Task: estimate the r2SCAN+rVV10 result for monolayer 1T-ZrS₂ (free-standing) containing O₂_S.
Answer: lowest-energy charge state for a mid-gap Fermi level 0.00 e

Q: What does B2GP-PLYP-D3(BJ)//ωB97X-D3(BJ) give for the gas-phase dissociative ionization e⁻ + ZrCp(NMe2) → Zr(NMe2)⁺ (rearranged) + Cp + 2 e⁻ (remark: not checked against measurements)?
A: The minimum energy thermochemically required for the reaction at 0 K is 10.22 eV.